Computed values

PtCo2NiB4 (Pm, no. 6); MACE-MPA-0 (machine-learned potential) (remark: without LO-TO splitting); top zone-centre optical mode: 649 1/cm
TiNbCoAl5 (P4/mmm, no. 123); SevenNet-l3i5 (machine-learned potential) (remark: without LO-TO splitting); top zone-centre optical mode: 348 1/cm